Task: estimate the one-shot HSE06 on r2SCAN+rVV10 orbitals and geometries result for a freestanding (-111)-oriented monoclinic HfO<sub>2</sub> (P21/c) thin film with a thickness of 6 cation layers (Hf-site Sm doping in the second metal layer, 2 Sm and 1 vacant O site per 44 Å² of film, uncapped) (remark: not checked against measurements; includes a move of the O vacancy to the surface; the k-mesh can miss a band edge; 4f levels left out).
Answer: E<sub>vac</sub> − E<sub>CBM</sub> at the surface near the dopants 1.86 eV and theoretical E<sub>g</sub> (counting any surface states) 5.52 eV

Q: What does binary-encounter-Bethe (BEB) theory on G0W0 levels//ωB97X-D3(BJ) give for gaseous Pt(OAc) (name: (acetato)platinum) (remark: not checked against measurements)?
A: The total electron ionization cross section at 10 eV is 0.398 Å², the total electron ionization cross section at 12 eV is 1.43 Å², the total electron ionization cross section at 15 eV is 3.34 Å², the total electron ionization cross section at 20 eV is 6.67 Å², the total electron ionization cross section at 30 eV is 11.3 Å² and the total electron ionization cross section at 50 eV is 15.1 Å².

Q: What does B2GP-PLYP-D3(BJ)//ωB97X-D3(BJ) give for the gas-phase dissociative ionization e⁻ + MgCp(SiH3) → Mg(SiH3)⁺ + Cp + 2 e⁻ (remark: not checked against measurements)?
A: The 0 K thermochemical threshold energy is 10.08 eV.

Q: What does r2SCAN meta-GGA give for P on Si's site with added H near the interface of nitrided SiO2 on the polar faces of 4H-SiC (4H-SiC (0001) Si-face/SiO<sub>2</sub> after nitridation, interface 1, 0.7 Å into the 4H-SiC) (remark: one site in one model; a metastable level in HSE06; its depth differs with its charge; the same calculation in HSE06 missed its lab check)?
A: The thermodynamic charge-state transition energy (+2/+1) measured from the valence band top of 4H-SiC is 1.41 eV.

Task: estimate the LAK on r2SCAN geometries result for an O atom (bonded to 3 In and 1 Ga at 1.89 to 2.34 Å) in amorphous phase of In-Ga-Zn-O with 4:1:1 cation stoichiometry (defect-free quenched configuration #6) (remark: such values missed their lab check; a learned potential made the glass).
Answer: C_Q(¹⁷O) -2.23 MHz

Task: estimate the optB88-vdW//rev-vdW-DF2 result for the reaction chd* → cyclo[CH2CHCHCHCHCH]* + H* on Ru(0001) precovered with 3.1 Me-amd per nm² (1.59 nm² cell, Me-amd: N,N'-dimethylacetamidinate, chd: 1,3-cyclohexadiene) (remark: the same calculation in rev-vdW-DF2 missed its lab check on clean surfaces' barriers).
Answer: reaction barrier measured from the adsorbed reactant 1.01 eV

Q: What does r2SCAN ΔSCF on r2SCAN+rVV10 geometries give for a C atom (in C4H10AlO; bonded to 3 H and Al) of the adsorbed product of the step O-H* + AlMe2(OiPr) → O-AlMe(OiPr)* + CH4 on Ge(100)-(2×1) slab with one OH at the same end of every dimer in a row and one H at the opposite end (surface coverage 0.78 nm⁻²) (remark: not checked against measurements; the product may have lower forms)?
A: The C 1s binding energy shift relative to C bonded to 3 H and Al in gas-phase AlMe2(OiPr) is -1.49 eV, the initial-state part of the C 1s shift (relative to C bonded to 3 H and Al in gaseous AlMe2(OiPr)) is -0.32 eV and the C 1s CLS, final-state part, vs. C bonded to 3 H and Al in AlMe2(OiPr)(g) is -1.17 eV.

Q: What does HSE06 hybrid DFT give for a defect pair of a native O interstitial and a Si substitutional on Zr (O<sub>i</sub>–Si<sub>Zr</sub>) in monoclinic zirconium dioxide (charge -1, spin 1/2, about C1 symmetry, nucleus: O with 3 Zr at 2.09 to 2.15 Å, 2.66 Å from the atom with the most spin) (remark: this charge is never the stable one)?
A: The integrated p spin density inside the atomic PAW sphere is 0.011 electrons.